First-principles data

surface reaction CHCHCHCHC_ads → CHCHCHC_ads + CH_ads over Ir(111); optB88-vdW//rev-vdW-DF2 (remark: the same calculation in rev-vdW-DF2 missed its lab check); activation barrier relative to the adsorbed reactant 1.12 eV
MoOCl4* → MoCl4* + O* on the Si-terminated tetragonal MoSi2(112) surface; optB88-vdW//rev-vdW-DF2 (remark: the same calculation in rev-vdW-DF2 missed its lab check; the surface itself rearranges; an earlier saddle may be higher; it probably has a faster way to split; only an estimate, as no saddle converged; further bonds break past the saddle); activation barrier relative to the adsorbed reactant 0.18 eV; transition-state energy relative to the gas-phase reactant -2.79 eV
surface reaction Co(CO)3(NO)_ads → Co(CO)3_ads + NO_ads over Co(0001); rev-vdW-DF2 (remark: this method missed its lab check; a ligand is bound by another atom than usual; it probably has a faster way to split); activation barrier relative to the adsorbed reactant 0.26 eV
the reaction Co(CH3CH(CH3)NC(CH2)NCH(CH3)CH3)* → Co* + CH3CH(CH3)NC(CH2)NCH(CH3)CH3* on Si-terminated CoSi2(111); RPBE//rev-vdW-DF2 (remark: the saddle has no imaginary mode on a rigid slab; DFT didn't follow the whole path; the saddle is mainly another motion than the bond's breaking); activation barrier relative to the adsorbed reactant 0.77 eV
the reaction CH3CHCH2* → CH2CHCH2* + H* on Si-terminated NiSi2(111); rev-vdW-DF2 (remark: this method missed its lab check); activation barrier relative to the adsorbed reactant 0.86 eV; transition-state energy relative to the gas-phase reactant -0.21 eV
the reaction Al(N(CH3)2)Cl* → Al(N(CH3)2)* + Cl* on Al-terminated RuAl(100); r²SCAN+rVV10//rev-vdW-DF2 (remark: the same calculation in rev-vdW-DF2 missed its lab check); activation barrier relative to the adsorbed reactant 0.70 eV
surface reaction H2O_ads → OH_ads + H_ads on Mo(110) with 8.0 × 10¹⁴ cm⁻² of preadsorbed O, periodic surface cell of 1.12 square nanometres; optB88-vdW//rev-vdW-DF2 (remark: the same calculation in rev-vdW-DF2 missed its lab check on clean surfaces' barriers; the barrier may be too high, as the path starts above the reactants' lowest state); activation barrier relative to the adsorbed reactant 0.84 eV; Ea,rev (from separately adsorbed products) 1.66 eV; difference in gas-referenced transition-state energy between the covered and clean surfaces (covered − clean) 0.31 eV
dissociation of adsorbed SiH3OH into SiH2OH* and H* on Si-terminated Mo5Si3(110); rev-vdW-DF2 (remark: this method missed its lab check; only an estimate, as no saddle converged); activation barrier relative to the adsorbed reactant 0.32 eV; transition-state energy relative to the gas-phase reactant -1.05 eV
dissociation of adsorbed CH2CHC into CHCHC* and H* on Al-terminated Al3Ti(110); r²SCAN+rVV10//rev-vdW-DF2 (remark: the same calculation in rev-vdW-DF2 missed its lab check); activation barrier relative to the adsorbed reactant 1.38 eV
the reaction Ru(tmm)(CO)3* → Ru(CH2C(CH)CH2)(CO)3* + H* on Ru(0001) precovered with 10.1 O per nm², 1.59 nm² cell, tmm: trimethylenemethane; optB88-vdW//rev-vdW-DF2 (remark: the same calculation in rev-vdW-DF2 missed its lab check on clean surfaces' barriers); activation barrier relative to the adsorbed reactant 1.04 eV; transition-state energy relative to the gas-phase reactant -0.40 eV; difference in gas-referenced transition-state energy between the covered and clean surfaces (covered − clean) 2.33 eV
surface reaction CHCO_ads → CH_ads + CO_ads over Rh(111); optB88-vdW//rev-vdW-DF2 (remark: the same calculation in rev-vdW-DF2 missed its lab check); activation barrier relative to the adsorbed reactant 0.32 eV
CHNH2* dissociation into NH2* and CH* on the Hf/N-terminated HfN(100) surface; RPBE//rev-vdW-DF2 (remark: the program warned about an electronic state); activation barrier relative to the adsorbed reactant 0.97 eV